DFT results

We ran HSE06 (partly with r²SCAN force constants) + T-matrix and Boltzmann transport on a substitutional Pt impurity at the Ga site (PtGa) in GaInZnO₄ [No. 160] (orientationally averaged, ordered supercell, defect charge -1, Pt displaced from the lattice site after relaxation, defect density 1e20 cm^-3, excluding scattering by free carriers) (remark: the same calculation in r2SCAN missed its lab check on dopants that give free carriers; the defect's scattering is probably a little low; the real, disordered material conducts heat much less well) and found that its κ_lat at 300 K with the defect modeled as a pure force-constant perturbation is 20.5 W/(m·K). We ran rev-vdW-DF2//r²SCAN+rVV10 on Si(111), with one OH on each top Si atom, after replacing 0.9 OH per nm² by Cl (1.15 nm² cell) (remark: r2SCAN+rVV10 missed its lab check on level shifts) and found that its vacuum-level shift ΔE_vac from the unmodified surface, with the slab-interior potential as reference is 0.22 eV. When the reaction Cu(hfac)(cod)* + H* → Cu(cod)* + Hhfac* on Al/Cu-terminated η2-CuAl(001) (axes b < c < a) (Hhfac: hexafluoroacetylacetone (enol), cod: 1,5-cyclooctadiene, hfac: hexafluoroacetylacetonate) is calculated with r²SCAN+rVV10//rev-vdW-DF2 (remark: the same calculation in rev-vdW-DF2 missed its lab check; an adsorbed state has a lower form, perhaps behind a barrier; a lower path, on which other bonds change too, may exist; the path's real top is probably higher; probably too high; only an estimate, as no saddle converged), the reaction barrier referenced to the separately adsorbed reactants is 1.30 eV. When the adsorbed product of the step NH2* → NH* + H* (earlier: NH2 is adsorbed alone) on bare Al(111) (coverage 0.91 per nm²) is calculated with r²SCAN on r²SCAN+rVV10 geometries (remark: the product may have lower forms), the work function Φ of the adsorbate/substrate system is 4.00 eV.